Formula  Space group  Method  G [GPa]  Young's modulus (Y) [GPa]
Nb5 Pb1 Ti2 Zr2  #123  DFT (r2SCAN)  27.6  77.4
As1 Hg1 P1  #160  r2SCAN+rVV10  15  39
Bi1 In7 Sb2 Te6  #5  DFT (r2SCAN)  15  37
Cu2 Ge3 Li6 Zn1  #44  r2SCAN+rVV10  48  115